| Compound | Space group | Functional | Remark | Result |
|---|---|---|---|---|
| SnSi7C4Ge4 | P3m1, no. 156 | LAK | doubtful: it includes the strain energy of another functional's geometry | E_f 0.36 eV/atom |
| 1T-hafnium diselenide | - | PBE+D3(BJ) | - | V/N 24.2 Å^3/atom |